compound, symmetry, method, remark, result
In2AgAu3Sn3, No. 156, HSE06, doubtful: it includes the strain energy of another functional's geometry, formation energy -0.16 eV per atom
ordered Ti0.75Hf0.25C, No. 65, PBEsol, -, volume 10.5 Å³ per atom
Cs3SO4F, No. 140, r2SCAN, -, volume 21.3 Å³ per atom
Ir4NiCu5, No. 156, MACE-MPA-0 (machine-learned potential), -, volume 13.1 Å³ per atom